r²SCAN run on Re5CN [P-6m2] finished: theoretical density = 19.04 g/cm³, energy relative to the most stable decomposition products = 11 meV atom⁻¹, cohesive energy E_c = 7.13 eV atom⁻¹, density of states at the Fermi energy = 0.30 per eV per atom
r²SCAN+D4 run on Bi₂OTeS [P4/nmm, tetragonal] finished: enthalpy of formation = -0.63 eV atom⁻¹
HSE06, as a correction to r²SCAN+rVV10 run on Ge2Se3S [I41/acd], (112) surface finished: HSE06-calculated ionization energy (IE) = 6.35 eV, electron affinity χ calculated with HSE06 = 4.06 eV
r²SCAN run on Ni₂ZnGa [P2₁, monoclinic] finished: H adsorption energy (r2SCAN) = -0.42 eV, r²SCAN adsorption energy of CH₃ = 0.64 eV, r2SCAN adsorption energy of H relative to that of CH₃ = -1.06 eV